According to HSE06, C on N's site next to Ge on Al's site in wurtzite AlN (space group P63mc) (charge -1, spin 1/2, about Cs symmetry, nucleus: Al with 4 N at 1.86 to 1.92 Å, 3.15 Å from the atom with the most spin) (remark: this charge is never the stable one; the isotropic part lacks core polarization) has a principal ²⁷Al hyperfine value (smallest in size) of 12.9 MHz, a principal ²⁷Al hyperfine value (middle in size) of 13.0 MHz and a principal ²⁷Al hyperfine value (largest in size) of 18.1 MHz.